crystal; space group; method; calculated energy gap [eV]
TiMo3B4; Pmm2, No. 25; HSE06; 0.00